Crystal	System	Method	Remark	Quadrupole coupling C_Q of ¹¹⁵In [MHz]
amorphous InGaZnO4 of low density (5.24 g/cm³)	In atom (bonded to 5 O at 2.03 to 2.47 Å), defect-free, quenched sample 6	LAK on r2SCAN geometries	such values missed their lab check, which had only other elements; a learned potential made the glass	224